Simulation summary

ωB97M-V//PBE0-D3(BJ) gives gaseous IrI2 (remark: spin-orbit coupling is treated only roughly) an energy of the broken-symmetry doublet relative to the quartet of 54.5 kJ/mol.
r2SCAN-D4//PBE0-D3(BJ) gives gaseous RuHF2 an energy of the broken-symmetry doublet relative to the quartet of 55.4 kJ/mol.
ωB97M(2)//PBE0-D3(BJ) predicts that gaseous CoCl2(NH2Me) has an energy of the broken-symmetry doublet relative to the quartet of 51.2 kJ/mol.
r2SCAN-D4//PBE0-D3(BJ) gives gaseous MoCl3 an energy of the broken-symmetry doublet relative to the quartet of 52.4 kJ/mol.
ωB97M-V//PBE0-D3(BJ) gives gaseous Mo(iPr-amd)3 (iPr-amd: N,N'-diisopropylacetamidinato) an energy of the broken-symmetry doublet relative to the quartet of 87.5 kJ/mol.
ωB97M-V//PBE0-D3(BJ) predicts that gaseous VBr2 has an energy of the broken-symmetry doublet relative to the quartet of 78.1 kJ/mol.
r2SCAN-D4//PBE0-D3(BJ) predicts that gaseous Co(mmp)2 (mmp: 1-methoxy-2-methyl-2-propoxo) (remark: a ground state's spin is unsure) has an energy of the broken-symmetry doublet relative to the quartet of -3.3 kJ/mol.
ωB97M(2)//PBE0-D3(BJ) predicts that gaseous WOF has an energy of the broken-symmetry doublet relative to the quartet of 48.4 kJ/mol.
ωB97M-V//PBE0-D3(BJ) predicts that gaseous IrF2 has an energy of the broken-symmetry doublet relative to the quartet of 38.2 kJ/mol.
ωB97M(2)//PBE0-D3(BJ) predicts that gaseous RhCl2 has an energy of the broken-symmetry doublet relative to the quartet of 42.3 kJ/mol.
ωB97M-V//PBE0-D3(BJ) predicts that gaseous CrF3 has an energy of the broken-symmetry doublet relative to the quartet of 83.2 kJ/mol.
ωB97M(2)//PBE0-D3(BJ) predicts that gaseous CrCl3 has an energy of the broken-symmetry doublet relative to the quartet of 81.9 kJ/mol.